Calculated properties

Sc3Zr2 (space group Cmcm)
functional: r²SCAN+rVV10
calculated band gap Eg: 0.00 eV

Cs4Mg3Br2Cl8 (space group Cmce)
functional: HSE06
calculated band gap Eg: 5.97 eV

calcium tantalum niobium oxide (Ca3Ta4Nb2O12) (space group Pmm2)
functional: HSE06
calculated band gap Eg: 1.97 eV

platinum sulfide (PtS) (space group P42/m)
functional: r2SCAN
calculated band gap Eg: 0.46 eV
lab value: PtS (P42/mmc): optical gap = 0.8 eV (300 K, direct)